gallium phosphide, Sc-on-Ga substitution, atoms exchanged with reservoirs of the pure elements by HSE06 (remark: a hybrid suits this metal reservoir poorly; not checked against measurements) => formation energy with Fermi level in mid gap -0.54 eV, most stable charge with Fermi level in mid gap 0.00 e, formation energy with Fermi level at valence band top (charge 0) -0.54 eV
ordered Mg$_{0.25}$Zn$_{0.75}$Se (#215), Sn-on-Se substitution, chemically ordered alloy by DD-RSH-CAM (remark: a charge may not be stable) => transition level above valence band (+3/+2) 1.25 eV, transition level below conduction band (+3/+2) 2.12 eV, transition level above valence band (+2/+1) 1.29 eV, transition level below conduction band (+2/+1) 2.09 eV, transition level above valence band (-1/-2) 3.24 eV, transition level below conduction band (-1/-2) 0.14 eV
H diffusion along the (11-23)[1-100] symmetric tilt grain boundary in hcp Ru by r2SCAN (remark: this method missed its lab check) => energy of the substitutional H above the most stable state of H there 1.31 eV, energy of the interstitial H above the most stable state of H there 0.00 eV
first transition state in the aqueous cleavage of the Ge-Ge bond of Ge(GeH3)(OH)F-GeH3 (a cluster model of germanium) by OH⁻, 3 further explicit waters, etchant at 1 mol/L, associative path; at this point: Ge-O forms and H transfer by ωB97M-V/SMD//B3LYP-D4 => Ge-Ge Wiberg bond order (bond to the leaving group) 0.93, intrinsic atomic orbital charge on the central Ge 0.96 e, intrinsic atomic orbital charge on the leaving Ge 0.26 e, Ge-O Wiberg bond order (forming bond) 0.26
amorphous indium-zinc oxide (2:1 In:Zn), O atom (bonded to 2 In and 1 Zn; 2.88 Å from the defect) at an O vacancy holding one H (charge +1; as H on metal; the missing O was bonded to 3 In and 1 Zn; nearest metals In at 1.9 Å, In at 2.3 Å, In at 2.3 Å, Zn at 2.7 Å and In at 3.3 Å) by r2SCAN (remark: not checked against measurements; a learned potential made the glass; without the cell's charged background, about 0.2 eV higher per unit of positive charge; with the core hole its sign may differ) => initial-state O 1s binding-energy shift (relative to its element's mean in the defect-free film) -0.55 eV, initial-state O 1s binding-energy shift (relative to the same atom without the defect) 0.15 eV
AuAl2 (Fm-3m), Y migration by the vacancy mechanism, on Al's site, paired with a vacancy of Al, rich limits set by the pure elements or spontaneous vacancies, ignoring other compounds by RPBE on r²SCAN geometries (remark: the same calculation in r2SCAN missed its lab check; may not be converged with the cell's size; diffusion in real samples may be far faster) => activation energy of diffusion with equilibrium vacancies (Au-rich) 1.23 eV, activation energy of diffusion with equilibrium vacancies (Al-rich) 1.86 eV
m-zirconium dioxide, Pd-on-Zr substitution, M$_{tot}$ = 0 μ_B at q = -2, M$_{tot}$ = 1 μ_B at q = -3 by DD-r²SCAN => mass-weighted displacement ΔQ between the charge states (-2/-3) 2.05 amu^½ Å, largest displacement of an atom between the charge states (-2/-3) 0.20 Å
silicon, Au–Fe defect pair ($\mathrm{Au_{Si}}$–$\mathrm{Fe_{i}}$), charge -1, spin 2, about Cs symmetry, nucleus: Si with 4 Si at 2.33 to 2.36 Å, 4.74 Å from the atom with the most spin, mean of 2 alike by HSE06 (remark: the ground state is unsure; the isotropic part lacks core polarization) => principal ²⁹Si hyperfine value (smallest in size) -8.50 MHz, principal ²⁹Si hyperfine value (middle in size) -8.71 MHz, principal ²⁹Si hyperfine value (largest in size) -13.3 MHz
bare hexagonal La2O3(0001), ordered monolayer of the thiol C12H26S (R-SH → RS* + H*, R = dodecyl, H* on a surface anion), 2.99 molecules per nm², 2 per cell by r²SCAN+rVV10 on rev-vdW-DF2 geometries (remark: not checked against measurements; includes a rearrangement of the surface) => reaction energy per molecule (from the uncoated surface and the gas, negative if favourable) -2.14 eV
α-cristobalite SiO2(101) with 4.9 single silanols per nm², band of the O-H stretch of OH bonded to Hf (the highest in wavenumber of 3 such; one mode per cell) at the reacting site after the step O-Hf(NEtMe)(OH)2* + H2O → O-Hf(OH)3* + HNEtMe (earlier: Hf(NEtMe)4 binds at O-H and loses NEtMe as HNEtMe, then H2O replaces the grafted group's NEtMe with OH, releasing HNEtMe (twice)), 1.6 nm² cell by r²SCAN+rVV10 (remark: not checked against measurements; the product may have lower forms) => infrared intensity (per cell, field normal to the surface) 110 km/mol
homogeneous gas reaction in which Ir(CH$_2$CHCH$_2$)(CO)$_3$ oxidatively adds CH$_3$CH$_2$I to afford Ir(CH$_2$CHCH$_2$)(C$_2$H$_5$)I(CO)$_3$ by ωB97X-D3(BJ) => reaction entropy at 298 K and 1 bar -169.5 J/(mol K), zero-point contribution to the reaction enthalpy 4.7 kJ/mol
amorphous indium-gallium oxide (1:2 In:Ga), O atom (bonded to 1 In and 2 Ga; 2.82 Å from the defect) at interstitial H (charge -1; as a hydroxyl; nearest metals Ga at 2.5 Å, Ga at 2.5 Å, Ga at 2.5 Å, Ga at 2.6 Å and In at 2.8 Å) by HSE06 on r²SCAN geometries (remark: such values missed their lab check; a learned potential made the glass; metals trap two of the electrons, and in HSE06 such forms are almost never as stable as charge +1; includes a lasting rearrangement of the glass) => quadrupole coupling C_Q of ¹⁷O 2.87 MHz